Relaxed structures from a DFT study of interstitial Zn at the Al core of the 30° Shockley partial in AlSb (F-43m)

They can include metastable forms and reference structures, such as a clean host or a free molecule. Learned potentials proposed many of the starting structures, and made any amorphous part.

The defect in the dipole's cell (Al288Sb288Zn, charge +2), relaxed in r2SCAN:
577
Lattice="23.3494 -21.4254 1.0394 22.1577 21.4254 -0.9375 0 0 17.4789" pbc="T T T"
Sb 13.615 10.254 -0.407
Al 16.159 11.127 -0.266
Al 31.294 11.137 -0.331
Sb 18.728 6.685 -0.216
Sb 26.303 6.673 -0.181
Al 21.256 7.565 -0.179
Al 28.814 7.562 -0.241
Sb 21.231 10.239 -0.193
Sb 28.789 10.229 -0.242
Al 23.755 11.125 -0.187
Sb 16.194 13.811 -0.241
Al 18.735 14.695 -0.158
Al 26.277 14.689 -0.18
Al 18.795 4.013 -0.143
Sb 23.759 13.799 -0.147
Sb 18.803 17.373 -0.063
Sb 26.304 17.364 -0.096
Al 23.988 0.438 0.036
Al 16.57 0.458 0.045
Al 21.344 18.284 -0.036
Sb 14.117 -0.489 0.134
Al 29.238 -3.122 0.226
Al 14.142 -3.171 0.298
Sb 34.476 -3.91 0.394
Al 11.687 -6.87 0.499
Al 34.436 -6.626 0.501
Sb 11.714 -4.241 0.508
Sb 9.138 -7.635 0.641
Al 6.649 -3.152 0.771
Al 37.048 -3.11 0.899
Sb 6.703 -0.459 0.931
Al 4.257 0.487 1.044
Sb 44.91 -0.46 1.168
Al 42.416 0.454 1.233
Sb 37.273 -0.446 1.33
Sb 4.616 3.144 1.319
Al 7.183 4.012 1.393
Sb 7.242 6.694 1.493
Al 37.614 4.082 1.609
Sb 37.62 6.739 1.651
Al 9.792 7.547 1.699
Sb 12.44 3.074 1.823
Al 32.582 7.619 1.8
Sb 32.569 10.276 1.83
Al 12.346 11.163 1.756
Sb 35.087 3.259 1.856
Al 14.966 4.007 1.949
Sb 14.911 6.686 1.864
Sb 30.087 6.687 1.937
Sb 17.433 10.246 1.932
Sb 10.44 -0.672 1.996
Sb 32.614 -0.431 2.029
Al 30.122 4.018 1.992
Sb 22.521 6.674 2.014
Al 17.448 7.567 1.956
Al 25.039 7.561 2.004
Sb 25.012 10.232 1.994
Al 19.967 11.129 1.99
Al 27.529 11.117 1.95
Sb 19.986 13.806 2.03
Sb 27.523 13.786 1.986
Al 22.514 14.698 2.048
Sb 20.069 3.115 2.064
Sb 27.63 3.113 2.064
Al 22.588 4.002 2.077
Sb 22.569 17.374 2.142
Al 25.093 18.283 2.116
Sb 25.29 -0.46 2.218
Al 20.23 0.448 2.241
Al 27.79 0.447 2.177
Sb 17.726 -0.45 2.29
Al 12.822 0.447 2.251
Al 35.047 0.652 2.27
Sb 20.415 -18.294 2.391
Al 22.937 -17.386 2.356
Sb 22.998 -14.712 2.44
Al 22.987 -6.69 2.447
Sb 22.921 -4.017 2.373
Al 17.874 -3.123 2.402
Al 25.438 -3.129 2.378
Al 33.007 -3.106 2.436
Al 17.98 -13.806 2.503
Al 25.527 -13.822 2.45
Sb 17.977 -11.137 2.531
Sb 25.548 -11.145 2.481
Al 28.079 -10.263 2.526
Al 20.495 -10.249 2.482
Sb 20.468 -7.577 2.464
Sb 28.064 -7.583 2.496
Al 15.421 -6.708 2.548
Sb 15.376 -4.034 2.498
Sb 30.504 -4.018 2.478
Al 30.594 -6.702 2.565
Al 10.402 -3.286 2.619
Sb 33.167 -11.176 2.685
Al 12.937 -10.29 2.673
Sb 12.922 -7.629 2.709
Sb 35.736 -7.55 2.708
Al 7.876 -6.758 2.84
Sb 7.889 -4.095 2.905
Al 38.29 -6.711 2.979
Al 8.168 0.457 3.001
Sb 38.343 -4.028 3.072
Al 40.911 -3.143 3.171
Sb 3.09 -0.461 3.237
Al 0.602 0.463 3.3
Sb 41.157 -0.47 3.4
Al 38.679 0.441 3.496
Sb 8.505 3.084 3.562
Sb 38.832 3.122 3.747
Al 11.08 3.911 3.941
Sb 11.076 6.618 3.913
Al 36.375 7.609 3.86
Zn 34.496 -1.156 4.02
Al 33.812 4.192 3.999
Sb 33.83 6.822 3.994
Al 13.609 7.553 4.025
Sb 13.615 10.254 3.966
Al 31.308 11.137 4.035
Al 28.821 7.574 4.127
Sb 28.795 10.242 4.125
Al 16.158 11.131 4.106
Sb 16.187 13.817 4.139
Sb 16.252 3.114 4.175
Sb 31.386 3.129 4.176
Al 18.786 4.002 4.231
Al 26.367 4.007 4.246
Sb 18.722 6.677 4.156
Sb 26.311 6.677 4.186
Al 21.251 7.562 4.192
Sb 21.232 10.237 4.176
Al 23.757 11.127 4.183
Sb 23.771 13.804 4.221
Al 18.729 14.698 4.218
Al 26.292 14.697 4.188
Al 31.483 0.452 4.337
Sb 23.863 3.11 4.271
Sb 18.785 17.377 4.321
Sb 26.347 17.377 4.27
Al 21.324 18.284 4.339
Sb 21.527 -0.455 4.413
Sb 29.007 -0.461 4.41
Al 16.404 0.45 4.442
Al 24.025 0.442 4.393
Sb 24.175 -18.285 4.537
Al 21.653 -3.125 4.55
Al 19.184 -17.385 4.596
Al 26.713 -17.381 4.552
Sb 26.788 -14.704 4.639
Al 21.743 -13.816 4.633
Sb 24.256 -7.579 4.641
Sb 19.146 -4.021 4.583
Sb 26.716 -4.024 4.59
Al 29.231 -3.121 4.648
Sb 13.877 -0.471 4.561
Sb 19.222 -14.711 4.672
Al 29.328 -13.82 4.708
Sb 21.753 -11.141 4.665
Sb 29.364 -11.132 4.726
Al 16.722 -10.256 4.728
Al 24.278 -10.255 4.662
Sb 16.697 -7.588 4.717
Al 19.207 -6.692 4.651
Al 26.783 -6.699 4.67
Al 14.098 -3.141 4.672
Sb 14.215 -11.164 4.826
Al 31.907 -10.252 4.845
Sb 31.908 -7.537 4.785
Sb 34.504 -3.826 4.802
Al 11.627 -6.698 4.876
Al 34.457 -6.669 4.85
Sb 11.592 -4.002 4.891
Sb 9.132 -7.622 5.01
Al 6.715 -3.157 5.136
Sb 6.982 -0.474 5.241
Al 37.156 -3.099 5.289
Al 4.456 0.456 5.375
Sb 44.833 -0.459 5.558
Al 42.343 0.461 5.639
Al 35.187 0.681 5.615
Sb 4.646 3.129 5.679
Al 7.202 4.004 5.742
Sb 37.54 -0.463 5.753
Sb 7.253 6.689 5.851
Al 37.638 4.084 5.954
Sb 37.631 6.741 6.027
Sb 35.111 3.27 6.101
Al 9.799 7.549 6.061
Al 12.342 11.182 6.116
Sb 12.399 3.048 6.216
Sb 14.898 6.667 6.238
Al 32.573 7.63 6.209
Sb 32.567 10.284 6.213
Al 14.943 3.981 6.327
Sb 30.08 6.693 6.307
Al 17.438 7.557 6.326
Sb 17.43 10.237 6.299
Al 27.528 11.112 6.322
Sb 20.076 3.115 6.431
Sb 27.623 3.114 6.439
Al 22.593 4.002 6.447
Al 30.114 4.026 6.354
Sb 22.524 6.674 6.382
Al 25.042 7.56 6.372
Sb 25.011 10.23 6.363
Al 19.965 11.123 6.358
Sb 19.989 13.801 6.396
Sb 27.518 13.78 6.362
Al 22.517 14.698 6.413
Sb 32.891 -0.398 6.541
Sb 22.577 17.375 6.5
Al 25.101 18.288 6.47
Sb 17.756 -0.456 6.59
Sb 25.258 -0.463 6.605
Al 20.253 0.447 6.573
Al 27.747 0.447 6.581
Al 22.926 -17.383 6.733
Sb 20.399 -18.289 6.773
Sb 22.994 -14.708 6.812
Al 25.522 -13.813 6.823
Sb 20.466 -7.576 6.84
Al 22.985 -6.691 6.821
Sb 15.378 -4.04 6.838
Sb 22.916 -4.019 6.751
Al 17.876 -3.127 6.756
Al 25.431 -3.131 6.757
Al 12.665 0.428 6.803
Al 17.987 -13.802 6.874
Sb 17.979 -11.134 6.906
Sb 25.55 -11.136 6.85
Al 28.083 -10.254 6.902
Al 20.496 -10.248 6.856
Sb 28.079 -7.572 6.868
Al 15.427 -6.712 6.903
Sb 30.576 -3.993 6.85
Al 12.936 -10.293 7.009
Sb 12.925 -7.634 7.003
Al 30.61 -6.678 6.959
Al 33.1 -3.06 6.954
Sb 33.169 -11.173 7.054
Sb 35.715 -7.523 7.105
Al 7.871 -6.769 7.219
Al 10.376 -3.282 7.193
Sb 7.867 -4.11 7.311
Al 38.278 -6.701 7.358
Sb 38.341 -4.02 7.502
Sb 3.134 -0.452 7.528
Al 40.904 -3.131 7.564
Al 0.639 0.463 7.615
Al 8.007 0.485 7.556
Sb 10.372 -0.665 7.809
Sb 41.109 -0.457 7.835
Al 38.632 0.497 8.023
Sb 8.466 3.115 7.952
Sb 38.801 3.166 8.145
Al 36.367 7.62 8.231
Al 11.057 3.927 8.323
Sb 11.066 6.629 8.286
Sb 33.857 6.722 8.348
Sb 13.61 10.262 8.329
Al 33.855 4.054 8.366
Al 13.603 7.561 8.391
Al 31.293 11.137 8.409
Sb 16.273 3.115 8.54
Sb 31.374 3.151 8.538
Sb 18.728 6.685 8.524
Al 28.814 7.562 8.504
Sb 21.231 10.239 8.547
Sb 28.788 10.23 8.497
Al 16.157 11.128 8.473
Sb 16.19 13.811 8.504
Sb 23.859 3.107 8.645
Al 18.795 4.013 8.596
Al 26.366 4.004 8.624
Sb 26.303 6.673 8.559
Al 21.256 7.566 8.56
Al 23.755 11.125 8.553
Sb 23.759 13.799 8.593
Al 18.733 14.695 8.583
Al 26.277 14.69 8.559
Sb 26.304 17.364 8.643
Al 31.523 0.502 8.704
Sb 18.81 17.371 8.687
Al 21.348 18.284 8.707
Sb 21.481 -0.453 8.794
Sb 29.051 -0.461 8.751
Al 23.987 0.438 8.775
Al 16.569 0.458 8.783
Sb 24.184 -18.287 8.898
Al 26.722 -17.387 8.908
Al 21.638 -3.123 8.921
Sb 14.117 -0.489 8.872
Al 19.167 -17.379 8.978
Sb 19.222 -14.706 9.048
Sb 26.789 -14.71 9
Al 21.743 -13.815 9.006
Sb 21.757 -11.14 9.035
Al 24.281 -10.253 9.034
Sb 24.262 -7.578 9.01
Al 19.194 -6.688 9.023
Al 26.788 -6.694 9.039
Sb 19.128 -4.015 8.955
Sb 26.73 -4.019 8.955
Al 14.142 -3.171 9.037
Al 29.253 -3.125 9.004
Al 29.331 -13.837 9.071
Sb 29.361 -11.15 9.095
Al 16.71 -10.254 9.099
Sb 16.68 -7.583 9.091
Sb 14.193 -11.139 9.195
Al 31.898 -10.262 9.217
Sb 31.91 -7.563 9.163
Al 11.687 -6.87 9.237
Sb 11.713 -4.241 9.245
Sb 34.477 -3.913 9.179
Al 34.437 -6.62 9.267
Sb 9.138 -7.635 9.38
Al 6.649 -3.153 9.511
Al 37.042 -3.06 9.665
Sb 6.703 -0.459 9.671
Al 4.257 0.486 9.783
Sb 44.925 -0.462 9.911
Al 42.436 0.454 9.989
Sb 37.207 -0.402 10.107
Sb 4.615 3.143 10.059
Al 7.182 4.011 10.133
Sb 7.24 6.691 10.233
Al 37.587 4.095 10.363
Sb 37.626 6.75 10.397
Al 9.791 7.545 10.439
Al 32.585 7.615 10.544
Al 12.343 11.168 10.496
Sb 12.44 3.074 10.562
Sb 35.081 3.263 10.552
Sb 14.908 6.688 10.6
Sb 32.571 10.274 10.567
Sb 10.44 -0.672 10.734
Al 14.965 4.008 10.686
Sb 30.089 6.688 10.678
Al 17.446 7.568 10.695
Al 25.04 7.562 10.745
Sb 17.431 10.246 10.67
Sb 25.012 10.233 10.734
Al 19.965 11.128 10.729
Al 27.529 11.118 10.69
Sb 27.523 13.787 10.726
Sb 20.069 3.116 10.804
Sb 27.641 3.112 10.808
Al 22.588 4.003 10.818
Al 30.14 4.019 10.753
Sb 22.522 6.674 10.754
Sb 19.984 13.805 10.77
Al 22.513 14.697 10.788
Sb 32.751 -0.452 10.865
Al 27.78 0.443 10.929
Sb 22.571 17.373 10.885
Al 25.094 18.282 10.857
Sb 25.281 -0.46 10.958
Sb 17.724 -0.45 11.028
Al 12.822 0.447 10.99
Al 20.228 0.448 10.978
Sb 20.412 -18.292 11.137
Al 22.934 -17.385 11.098
Sb 22.921 -4.016 11.112
Al 17.873 -3.122 11.141
Al 25.438 -3.129 11.119
Sb 22.998 -14.711 11.18
Al 17.981 -13.798 11.246
Al 25.526 -13.823 11.19
Sb 25.548 -11.146 11.22
Al 20.497 -10.246 11.222
Sb 20.469 -7.574 11.203
Sb 28.069 -7.584 11.238
Al 22.988 -6.689 11.186
Sb 15.375 -4.033 11.236
Sb 30.557 -4.014 11.222
Sb 17.98 -11.131 11.271
Al 28.079 -10.263 11.268
Al 15.421 -6.707 11.287
Al 30.598 -6.694 11.321
Al 33.078 -3.081 11.28
Al 35.066 0.727 11.347
Sb 33.167 -11.181 11.426
Al 12.937 -10.289 11.413
Sb 12.922 -7.628 11.448
Al 10.403 -3.287 11.358
Sb 35.72 -7.557 11.474
Al 7.878 -6.761 11.581
Sb 7.89 -4.097 11.645
Al 38.27 -6.706 11.716
Al 8.167 0.455 11.74
Sb 38.337 -4.026 11.815
Al 40.902 -3.142 11.912
Sb 3.095 -0.462 11.979
Al 0.609 0.461 12.044
Sb 41.163 -0.472 12.139
Al 38.672 0.406 12.242
Sb 8.505 3.082 12.301
Sb 38.812 3.104 12.489
Al 36.369 7.618 12.6
Al 11.08 3.91 12.681
Al 33.864 4.185 12.746
Sb 11.076 6.615 12.653
Sb 33.832 6.819 12.735
Sb 13.613 10.249 12.705
Al 13.609 7.552 12.764
Al 16.154 11.131 12.844
Al 31.313 11.13 12.777
Sb 16.251 3.116 12.913
Sb 31.422 3.114 12.913
Sb 18.721 6.677 12.895
Sb 26.314 6.677 12.926
Al 21.25 7.562 12.931
Al 28.824 7.578 12.865
Sb 21.231 10.237 12.916
Sb 28.797 10.245 12.864
Al 23.756 11.127 12.923
Sb 16.18 13.816 12.873
Al 26.292 14.697 12.928
Sb 23.865 3.112 13.011
Al 18.785 4.003 12.97
Al 26.372 4.007 12.984
Sb 23.77 13.803 12.961
Al 18.722 14.696 12.956
Sb 26.348 17.376 13.011
Sb 29.009 -0.46 13.144
Al 24.017 0.443 13.129
Al 31.501 0.423 13.055
Sb 18.783 17.373 13.059
Al 21.321 18.282 13.08
Sb 21.521 -0.455 13.152
Al 16.403 0.451 13.181
Sb 24.174 -18.287 13.277
Al 19.157 -17.392 13.337
Al 26.711 -17.384 13.292
Sb 19.145 -4.019 13.322
Sb 26.72 -4.025 13.325
Al 21.652 -3.124 13.287
Sb 13.877 -0.47 13.3
Sb 19.22 -14.716 13.412
Sb 26.785 -14.709 13.379
Al 21.739 -13.819 13.373
Al 29.324 -13.826 13.447
Sb 21.752 -11.143 13.404
Al 24.276 -10.256 13.401
Sb 24.255 -7.581 13.38
Al 19.208 -6.69 13.39
Al 26.781 -6.7 13.407
Al 14.099 -3.141 13.411
Al 29.239 -3.122 13.365
Sb 29.359 -11.142 13.466
Al 16.723 -10.252 13.468
Sb 16.697 -7.585 13.457
Sb 31.915 -7.56 13.525
Sb 34.487 -3.909 13.516
Sb 14.217 -11.156 13.566
Al 31.898 -10.257 13.585
Al 11.628 -6.698 13.615
Al 34.447 -6.618 13.619
Sb 11.592 -4.002 13.63
Sb 9.134 -7.627 13.75
Al 6.716 -3.158 13.876
Al 37.072 -3.104 13.995
Sb 6.984 -0.476 13.982
Al 35.127 0.726 13.962
Al 4.457 0.455 14.117
Sb 44.836 -0.462 14.3
Sb 37.432 -0.477 14.442
Al 42.345 0.454 14.372
Sb 4.646 3.127 14.418
Al 7.202 4.002 14.482
Sb 7.252 6.685 14.59
Al 37.612 4.093 14.687
Sb 37.634 6.748 14.761
Al 9.797 7.545 14.8
Sb 35.124 3.233 14.87
Al 12.343 11.17 14.863
Sb 12.399 3.048 14.956
Sb 14.898 6.667 14.978
Sb 30.083 6.696 15.044
Al 32.582 7.619 14.951
Sb 17.428 10.238 15.037
Sb 32.57 10.276 14.958
Al 14.943 3.981 15.067
Al 30.13 4.029 15.064
Sb 22.524 6.674 15.121
Al 17.437 7.558 15.065
Al 25.042 7.56 15.109
Sb 25.011 10.23 15.102
Al 19.964 11.123 15.098
Al 27.528 11.112 15.061
Sb 19.988 13.801 15.133
Sb 27.518 13.78 15.102
Sb 32.964 -0.4 15.18
Sb 20.075 3.116 15.171
Sb 27.634 3.115 15.174
Al 22.592 4.003 15.184
Al 22.516 14.697 15.152
Sb 22.576 17.374 15.24
Al 25.1 18.287 15.21
Sb 17.755 -0.455 15.33
Sb 25.246 -0.463 15.341
Al 20.251 0.448 15.314
Al 27.733 0.446 15.295
Sb 20.394 -18.294 15.507
Al 22.92 -17.385 15.471
Sb 22.914 -4.019 15.488
Al 17.876 -3.126 15.495
Al 25.428 -3.131 15.485
Al 12.666 0.428 15.542
Sb 22.991 -14.711 15.551
Al 17.986 -13.797 15.61
Al 25.519 -13.815 15.562
Sb 17.981 -11.13 15.645
Sb 25.547 -11.138 15.589
Al 28.081 -10.256 15.638
Al 20.497 -10.246 15.594
Sb 20.466 -7.575 15.58
Sb 28.076 -7.574 15.604
Al 15.427 -6.712 15.643
Al 22.984 -6.691 15.559
Sb 15.378 -4.039 15.578
Sb 30.579 -3.994 15.576
Al 33.104 -3.048 15.608
Al 12.937 -10.291 15.749
Sb 12.925 -7.632 15.744
Al 30.608 -6.68 15.678
Sb 33.168 -11.181 15.792
Sb 35.716 -7.553 15.839
Al 10.377 -3.282 15.933
Al 7.872 -6.771 15.958
Al 38.266 -6.71 16.093
Sb 7.868 -4.111 16.051
Sb 38.321 -4.027 16.195
Al 40.884 -3.138 16.292
Sb 3.133 -0.453 16.269
Al 8.008 0.485 16.297
Al 0.637 0.461 16.356
Sb 10.373 -0.665 16.549
Sb 41.087 -0.462 16.556
Al 38.6 0.486 16.648
Sb 8.466 3.114 16.693
Sb 38.797 3.152 16.863
Sb 11.067 6.628 17.026
Al 36.366 7.619 16.961
Al 11.057 3.926 17.063
Al 33.873 4.036 17.085
Sb 33.863 6.709 17.103
Al 13.605 7.556 17.135
Al 31.502 0.515 17.203
Sb 16.273 3.115 17.281
Sb 31.378 3.163 17.266
Sb 23.859 3.107 17.383
Al 26.366 4.004 17.351
Sb 21.481 -0.453 17.535
Sb 29.044 -0.457 17.466
Sb 24.184 -18.288 17.635
Al 26.722 -17.387 17.646
Al 19.163 -17.386 17.712
Sb 26.789 -14.711 17.738
Al 21.74 -13.818 17.745
Sb 24.26 -7.579 17.749
Sb 19.128 -4.015 17.695
Sb 26.72 -4.019 17.689
Al 21.639 -3.123 17.66
Sb 19.219 -14.712 17.783
Al 29.331 -13.837 17.809
Sb 21.755 -11.143 17.774
Sb 29.36 -11.149 17.832
Al 16.71 -10.254 17.838
Al 24.279 -10.255 17.772
Sb 16.68 -7.583 17.831
Al 19.194 -6.688 17.762
Al 26.785 -6.696 17.771
Sb 14.192 -11.14 17.935
Sb 31.907 -7.562 17.889
Al 31.898 -10.263 17.95
